Crystal, Space group, Case, Theory, Remark, Result
orthorhombic C₅Mo₂Ta₃, Immm, (100) plane strained biaxially by -1%, r2SCAN+SOC, -, mean density of states in a window of roughly ±0.2 eV centred on EF 0.444 states/eV per atom
rhombohedral Cr₃Mo₃Si₂, R32, "under uniaxial strain of +3% in the [0001] direction, other dimensions fixed", DFT (PBE), -, mean density of states in a window of roughly ±0.2 eV centred on EF 0.682 states/eV per atom; E(ε) − E(0) 14.11 meV per atom; axial stress under uniaxial loading (tensile positive) 11.13 GPa
tetragonal In₄Ni, I4/mmm, -, r2SCAN meta-GGA, -, mean density of states in a window of roughly ±0.2 eV centred on EF 0.403 states/eV per atom
SSnTe, -, 2D form, DFT (PBE), doubtful, mean density of states in a window of roughly ±0.2 eV centred on EF 0.243 states/eV per atom
Hf3AuZn2, P-3m1, "+3% uniaxial strain along [0001], other dimensions held", DFT (PBEsol), -, mean density of states in a window of roughly ±0.2 eV centred on EF 0.924 states/eV per atom; E(ε) − E(0) 8.258 meV per atom; axial stress under uniaxial loading (tensile positive) 5.285 GPa
D022 Al₃Ta, -, -, r2SCAN meta-GGA, -, mean density of states in a window of roughly ±0.2 eV centred on EF 0.138 states/eV per atom
monoclinic CrNb₂Se₄, C2/m, under uniaxial strain of +2% in the [100] direction, DFT (PBEsol), doubtful, mean density of states in a window of roughly ±0.2 eV centred on EF 0.858 states/eV per atom; E(ε) − E(0) 3.162 meV per atom; axial stress under uniaxial loading (tensile positive) 2.883 GPa
hexagonal MnNiP, P-62m, "ε_biax = +2.4% in the (10-10) plane, all other strains zero", DFT (PBEsol), -, mean density of states in a window of roughly ±0.2 eV centred on EF 0.638 states/eV per atom; spin polarization near the Fermi level -54.26 %; largest local magnetic moment (spin contribution) 2.424 Bohr magnetons; average of the two in-plane principal stresses (tension taken as positive) 9.485 GPa